Calculations on aluminum at a Σ3 (110) twist grain boundary in body-centered cubic molybdenum (1.19 solute atoms per nm²) with DFT-PBEsol (remark: the same calculation in r2SCAN missed its lab check; the solute's site lies off the boundary plane) yield a solute segregation energy from its most stable site in bulk Mo to the most favourable segregation site (negative for exothermic segregation) of 0.05 eV.